Computed values

amorphous indium gallium zinc oxide with an atomic ratio of In:Ga:Zn = 3:1:1, O atom (bonded to 3 In and 1 Zn; 2.78 Å from the defect) at an O vacancy holding two H (charge +2; as one H on metal and a hydroxyl; the missing O was bonded to 1 In and 3 Zn; nearest metals In at 2.0 Å, Zn at 2.1 Å, Zn at 2.3 Å, Zn at 2.8 Å and Zn at 3.1 Å) | LAK on r2SCAN geometries (remark: such values missed their lab check; a learned potential made the glass) | nuclear quadrupole coupling constant C_Q of ¹⁷O 2.32 MHz
SiO₂/Si(110) interface with a nearby oxygen vacancy, 0.6 Å from interface 2 in a-SiO₂, coordinated by 2 Si | r2SCAN (remark: one site in one model; one charge is only metastable; the same calculation in HSE06 missed its lab check) | +1/0 trap level above the silicon valence band edge -2.72 eV
zinc blende gallium arsenide, arsenic vacancies, charge state +3, free-carrier scattering neglected | r2SCAN + T-matrix and Boltzmann transport (remark: this method missed its lab check on dopants that give free carriers; the defect's scattering is probably a little low; a lower structure may have been missed; this charge state may not be the stable one) | κL at 300 K with 1 × 10¹⁷ defects/cm³ 42.4 W/mK | κL at 300 K with 1 × 10¹⁸ defects/cm³ 41.2 W/mK | phonon thermal conductivity at 300 K and a defect density of 1 × 10¹⁹ cm⁻³ 33.2 W/mK | κ_latt(300 K) at a defect concentration of 1×10²⁰ cm⁻³ 15.8 W/mK | κ_lat(300 K) at a defect concentration of 1×10²¹ cm⁻³ 5.24 W/mK
the gas-phase dissociative ionization e⁻ + GaH2(OH) → GaH(OH) + H⁺ + 2 e⁻ | CCSD(T)//ωB97X-D3(BJ) (remark: not checked against measurements) | minimum energy thermochemically required for the reaction at 0 K 16.99 eV
wurtzite-structure ZnO with 8.33% of its cation sites occupied by Cd, stress-free, Zn₄₄Cd₄O₄₈ SQS supercell, one configuration, monodomain | LDA (remark: not checked against measurements) | 33 component of the piezoelectric stress tensor e 1.35 C m⁻² | 31 component of the piezoelectric stress tensor e -0.69 C m⁻² | 15 component of the piezoelectric stress tensor e -0.54 C m⁻² | e31,f -1.43 C m⁻²
4-atom copper cluster on oxygen-covered Ru(0001) (1/4 monolayer, hcp hollows, 2×2), before reaction with the surface | RPBE (remark: the same calculation in r2SCAN+rVV10 missed its lab check; rests on an intact structure that is metastable against reacting with the surface) | energy of the heaped or upright form less the flat-lying form 0.12 eV
reaction H2* → 2 H* on Si-terminated ZrSi2(021) (axes c < a < b) | harmonic transition-state theory on r2SCAN+rVV10//rev-vdW-DF2 (remark: the same calculation in rev-vdW-DF2 missed its lab check on barriers) | 200 °C forward rate constant, log10(k/s⁻¹) 10.7 | 300 °C forward rate constant, log10(k/s⁻¹) 11.1 | 400 °C forward rate constant, log10(k/s⁻¹) 11.3 | 300 °C reverse rate constant per site at unit coverages, log10(k/s⁻¹) 1.0 | log10 of the reactive sticking coefficient at 300 °C -2.7
beta-silicon nitride, S-on-N substitution, charge +1, on the N site with 3 Si at 1.73 Å, atom: N with 3 Si at 1.69 to 1.74 Å, 2.9 Å from the defect | r2SCAN ΔSCF (remark: such values missed their lab check) | N 1s XPS chemical shift vs. the equivalent site in the defect-free crystal 0.66 eV | N 1s core-level shift with respect to the site-averaged pristine bulk value 0.76 eV | initial-state contribution to the N 1s core-level shift relative to the same site in the perfect crystal 0.68 eV | final-state contribution to the N 1s core-level shift relative to the same site in the perfect crystal -0.02 eV